Within r2SCAN+rVV10, the short-circuited Au/KNbO₃/Au heterostructure (tetragonal P4mm film, all layers (001)-oriented) (17 cation planes thick, ending in NbO2, fcc Au strained to fit the film, abrupt single-domain model) (remark: not checked against measurements; sensitive to the k-mesh; carriers spilled into the film in r2SCAN+rVV10, so barriers and fields reflect a pinned band edge, not the interface) is found to have an out-of-plane electric field in the film (negative when opposite to the polarization) of -0.1 MV/cm.
Within PBE0-D3(BJ)//ωB97X-D3(BJ), the gas-phase dissociative ionization e⁻ + SbCl2(OEt) → SbCl2⁺ + OEt + 2 e⁻ (remark: not checked against measurements; a structure keeps a stray imaginary mode) is found to have a thermochemical onset at 0 K of 11.25 eV.
The reaction Si-CH3 + NH3 → Si-NH2 + CH4 of one molecule with one Si-CH3 bond in hydrogenated amorphous silicon carbonitride (SiCN:H) with 39% H (modelled as Si36N22C28H54) (at one 1.87 Å bond picked for a low transition state, with the attacked Si bonded to 2 N and 2 C, and the leaving C to 3 H and 1 Si at angles of 109°, 110° and 114° to the bond) was studied in r2SCAN+rVV10 (remark: barely checked against measurements; the glass is a bond-switching model; probably about 0.2 eV too low, to judge by coupled cluster on molecules), where its saddle-point energy (isolated molecule + pristine glass taken as zero) equals 1.52 eV and its ETS − E(lowest state of the molecule beside the bond) equals 1.81 eV.
Within HSE06-D3(BJ)//r2SCAN+rVV10, the reaction Mo(MeCp)(CO)2(NO) → Mo(MeCp)(CO)(NO)* + CO (Mo(MeCp)(CO)2(NO) = dicarbonyl(methylcyclopentadienyl)(nitrosyl)molybdenum) on methylated amorphous SiO2 (a model of SiOCH), with 2.8 Si-CH3 and 1.4 OH per nm² (1.45 nm² cell) (remark: not checked against measurements; one patch of a glass that a learned potential made; the slab may have a lower form) is found to have an E(separated products) − E(separated reactants) of 1.04 eV.
Within r2SCAN+rVV10, Ga_Sn point defect in suspended monolayer 1T-SnSe₂ (remark: one charge is never the lowest in HSE06 (negative U); such values missed their lab check) is found to have a (+1/0) level relative to the valence band maximum of 0.52 eV, a (+1/0) level's depth below the conduction band minimum of 0.58 eV, a CTL (+1/0) w.r.t. vacuum of -5.82 eV, a (0/-1) level relative to the valence band maximum of 0.39 eV, a (0/-1) level's depth below the conduction band minimum of 0.72 eV and a CTL (0/-1) w.r.t. vacuum of -5.95 eV.
a bilayer of α-In2Se3-type Ga2Se3 (fourfold side up) on α-In2Se3-type Ga2Se3 (fourfold side down) sliding from AbBcA BaCcB to AbBcA CbAaC stacking (sites lettered from the bottom, anions in capitals) was studied in DFT-LDA (remark: not checked against measurements; the LDA lacks long-range dispersion), where its layer-layer binding energy equals 10.62 meV/Å².
A Zn atom (bonded to 4 O; 3.22 Å from the defect) at interstitial H (charge -1; as a hydroxyl; nearest metals Zn at 2.4 Å, In at 2.6 Å, In at 2.6 Å, In at 2.9 Å and Zn at 3.2 Å) in amorphous InGaZnO4 of low density (4.75 g/cm³) was studied in LAK on r2SCAN geometries (remark: such values missed their lab check; a learned potential made the glass; it may ionize in a larger cell; metals trap two of the electrons, and in HSE06 such forms are almost never as stable as charge +1; the sign means little, as η is near 1), where its C_Q(⁶⁷Zn) equals 20.4 MHz.
Within r2SCAN+rVV10, NH adsorbed on bare Rh(111) (coverage 1.01 per nm², intact) (remark: this method missed its lab check) is found to have an E_ads (negative for stable adsorption) of -4.66 eV.
Si on Al's site in wurtzite AlN (P63mc) (charge +1, no free-carrier scattering, 1e20 defects/cm³, 300 K, relaxation-time approximation) was studied in HSE06 (partly with r2SCAN force constants) + T-matrix and Boltzmann transport (remark: the same calculation in r2SCAN missed its lab check on dopants that give free carriers; the defect's scattering is probably a little low), where its phonon frequency at 50% thermal conductivity accumulation equals 4.8 THz and its phonon mean free path Λ corresponding to a normalized cumulative thermal conductivity of 50% equals 330 nm.
An O atom (bonded to 2 In and 2 Zn; 2.95 Å from the defect) at an O vacancy holding one H (charge +1; as H on metal; the missing O was bonded to 2 In and 1 Zn; nearest metals Zn at 1.9 Å, In at 1.9 Å, In at 2.1 Å, Zn at 3.4 Å and Zn at 3.5 Å) in a-InZnO (In:Zn = 1:1) was studied in r2SCAN meta-GGA (remark: such values missed their lab check; a learned potential made the glass), where its NQCC C_Q for ¹⁷O equals 1.50 MHz and its EFG asymmetry parameter η equals 0.51.
Within ωB97X-D3(BJ), gaseous OsOF2⁺ (doublet, cation of: difluorooxoosmium) is found to have an Os–O distance of 1.609 angstrom, a distance between the central Os atom and a coordinating F atom of 1.786 angstrom, a θ(F–Os–F) of 118 degrees and an angle subtended at Os by F and O of 121 degrees.
anatase-structured TiO₂ ((001) film clamped to the lattice of LaNiO3, space group I41/amd, the ideal anatase cell's axes a ≤ b) was studied in PBEsol on r2SCAN+rVV10 geometries (remark: not checked against measurements), where its mean Born dynamical charge of titanium in the a direction equals 6.54 e, its mean Born charge of titanium in the b direction equals 6.54 e, its mean cc component of the Born effective charge tensor of Ti equals 5.80 e, its mean Born dynamical charge of oxygen in the a direction equals -3.27 e, its mean Born charge of oxygen in the b direction equals -3.27 e and its mean cc component of the Born effective charge tensor of O equals -2.90 e.
Within r2SCAN+rVV10 on rev-vdW-DF2 geometries, an ordered monolayer of the sulfonic acid C6H6O3S (R-SO3H → RSO3* + ½ H2, R = phenyl) on bare Cu(111) (3.64 molecules per nm², 1 per cell) (remark: this kind of calculation missed its lab check; such changes were mostly too negative) is found to have a WF shift vs. uncoated substrate of -0.70 eV.
Within scalar-relativistic r2SCAN, a free pair of neutral cesium and iridium atoms (lowest electronic state found, the interaction energy over the bare nuclei's repulsion) (remark: not checked against measurements) is found to have a screening function at an interatomic distance of 0.9 Å of 0.00787, a screening function at an interatomic distance of 1 Å of 0.00550 and a screening function at an interatomic distance of 1.1 Å of 0.00381.
An O atom (bonded to 3 In and 1 Ga; 3.43 Å from the defect) at interstitial H (charge +1; as a hydroxyl; nearest metals Ga at 2.4 Å, In at 2.6 Å, Ga at 2.9 Å, In at 3.0 Å and In at 3.2 Å) in a-InGaO (In:Ga = 1:1) was studied in LAK on r2SCAN geometries (remark: such values missed their lab check; a learned potential made the glass), where its NQCC C_Q for ¹⁷O equals 3.20 MHz.
TiO₂ in the rutile structure with Ge occupying 1 of the Ti sites in 8 formula units ((110) film clamped to the lattice of SnO2, space group P1) was studied in DFT-LDA (remark: not checked against measurements; for one orientation of the dopants), where its E(strained) − E(stress-free) equals 364.8 meV per formula unit, its average biaxial stress (+ tensile, − compressive) equals 20.3 GPa, its strain applied to the film plane via the basal-plane lattice parameter (tension positive) equals 4.23 % and its in-plane strain imposed via lattice parameter c (positive = tensile) equals 9.47 %.
Within r2SCAN meta-GGA, Ta,N-codoped t-ZrO₂ (P42/nmc) with 6.25% Ta on the cation sublattice and 3.12% N on the anion sublattice (stress-free, one quasi-random Zr30Ta2O62N2 cell) (remark: not checked against measurements) is found to have a direction-averaged optical permittivity of 5.19.
single copper adatom on suspended monolayer WSe₂ (1H polytype) without defects was studied in HSE06+rVV10 on r2SCAN+rVV10 geometries (remark: the same calculation in r2SCAN+rVV10 missed its lab check), where its E_sheet + E_free atom − E_sheet+atom at the most stable site equals 0.92 eV and its energy of the transition state for crossing the sheet, with the free atom as zero equals 1.45 eV.
Within r2SCAN+rVV10, the band of the N-H stretch of weakly hydrogen-bonded NH bonded to two Si (one mode per cell) on amorphous Si3N4 with 4.3 F and 4.3 NH per nm² (1.2 nm² cell) (remark: one small patch, and a learned potential made the glass) is found to have an average interatomic distance in the bonds that stretch of 1.012 angstrom, a bond-parallel Cartesian force constant k∥ between the two bonded atoms of 42.2 eV/Å² and a hydrogen-bonding distance r(H···F) of 2.42 angstrom.
Within ωB97M-V//ωB97X-D3(BJ), the vapor-phase ligand metathesis of In(CH₃)₃ with Si₂H₆ giving InH(CH₃)₂ and CH₃SiH₂SiH₃ is found to have a κ_Eckart (highest TS, 100 °C) of 1.1, a κ_Eckart (highest TS, 200 °C) of 1.1, a κ_Eckart (highest TS, 300 °C) of 1 and a κ_Eckart (highest TS, 400 °C) of 1.
V_Si in zinc blende Si₀.₅Ge₀.₅ (an ordered alloy, net spin 2 μB at charge 0 and 3 μB at charge -1, in a metastable form at charge 0) was studied in r2SCAN meta-GGA (remark: the spin is unsure; such energies were too low in their lab check), where its vertical emission energy for recombination of a conduction band electron with the defect in charge state 0 equals 0.50 eV, its vertical electron photoionization energy of the defect in charge state -1 equals 0.58 eV, its vertical transition energy for radiative hole capture, initial charge state -1 equals 0.19 eV and its optical ionization energy (vertical) for hole detrapping from charge 0 equals 0.27 eV.
Within HSE06 ΔSCF on r2SCAN+rVV10 geometries, a surface Al atom (bonded to 6 O; 0.9 Å below the surface's top heavy atom; one of 7 alike) of hydroxyl-covered (0001) face of alpha-Al₂O₃ bearing 15.3 bridged OH groups per square nanometre is found to have an Al 2p3/2 CLS relative to the substrate component of -0.05 eV.
Within DD-RSH-CAM, Sn_Se in 2H-WSe₂ (No. 194) is found to have a q_min (lowest stable charge state) of -2 e.
the gas-phase ion-pair formation e⁻ + PCl2(OSiMe3) → PCl(OSiMe3)⁺ + Cl⁻ + e⁻ was studied in PBE0-D3(BJ)//ωB97X-D3(BJ) (remark: not checked against measurements), where its thermochemical onset at 0 K equals 7.14 eV.
gaseous GeCl3(NHMe) (name: trichloro(methylamino)germane) was studied in ωB97X-D3(BJ), where its minimum Ge–Cl distance between central atom and ligand equals 2.119 angstrom, its longest Ge(center)–Cl(ligand) distance equals 2.134 angstrom, its Ge–N distance equals 1.795 angstrom, its smallest ∠(Cl–Ge–Cl) equals 106 degrees, its maximum Cl–Ge–Cl valence angle equals 110 degrees and its smallest chlorine–germanium–nitrogen angle equals 109 degrees.
A free-standing (101̄0) slab, 1.12 nm thick, of hexagonal Pd₂Si (No. 189) (14 atomic layers, both faces Pd-terminated and cut 0.34 Å above the next Si layer, 300 K, current along [0001], by projection on atomic spheres) was studied in r2SCAN meta-GGA, where its fraction of the ballistic conductance carried by layer 7 from the top (Pd) equals 6.4 %.
A Cᵢ-Hᵢ pair in Si (charge 0, C1 symmetry, atom: the defect's C, with 1 H and 3 Si as neighbours) was studied in r2SCAN meta-GGA, where its highest single-atom vibrational wavenumber with all other atoms frozen equals 897 1/cm, its middle principal Einstein frequency of the atom with the rest of the lattice held fixed equals 766 1/cm and its Einstein wavenumber along the softest principal axis (all other atoms fixed) equals 660 1/cm.
interstitial H near the a-SiO₂/a-InGaZnO₄ interface in structure model 2 (2.0 Å into the amorphous SiO2 from interface 2, bonded to 1 O at charge +1, bonded to 1 Ga + 1 In at charge -1) was studied in HISS (remark: one site in one model; shallow levels aren't counted), where its only stable charge state within the gap of amorphous InGaZnO₄ equals 1 e.
Within HISS, substitutional F on the O site in amorphous In-Zn-O (In:Zn = 1:3) (at an O site originally bonded to Zn at 1.98 Å, Zn at 2.03 Å, Zn at 2.04 Å, In at 2.06 Å, Fermi level at the conduction band minimum, against ½F2 and ½O2) (remark: a learned potential made the glass; not checked against measurements; one site in one model) is found to have a defect formation energy, q = +1 of -1.35 eV.
Within r2SCAN meta-GGA, an In atom (with a share of the trapped electrons; neighbours O at 2.08, 2.22, 2.28 and 2.59 Å; nearest metal In at 2.84 Å; 2.0 Å from the defect) at an O vacancy (charge 0; the missing O was bonded to 3 In and 1 Ga; nearest metals In at 2.0 Å, In at 2.1 Å, In at 2.3 Å, Ga at 2.6 Å and In at 3.5 Å) in a-InGaZnO (In:Ga:Zn = 5:1:3) (remark: a learned potential made the glass; it may ionize in a larger cell) is found to have a change in atomic-sphere s occupancy Δns (same atom, with the defect minus without) of 0.23.
Within ωB97X-D3(BJ), gaseous AlH2(tBu) (name: (tert-butyl)dihydridoaluminium) is found to have a distance between the central Al atom and a coordinating H atom of 1.591 angstrom, a distance between the central Al atom and a coordinating C atom of 1.962 angstrom, an angle subtended at Al by C and H of 120 degrees and a θ(H–Al–H) of 120 degrees.
a free pair of neutral selenium and silver atoms (lowest electronic state found, head-on collision, by centre-of-mass energy) was studied in scalar-relativistic Hartree-Fock (remark: not checked against measurements), where its classical turning point at 1 eV equals 2.003 angstrom, its classical turning point at 3 eV equals 1.868 angstrom, its classical turning point at 10 eV equals 1.642 angstrom, its classical turning point at 30 eV equals 1.397 angstrom, its classical turning point at 100 eV equals 1.126 angstrom and its classical turning point at 300 eV equals 0.897 angstrom.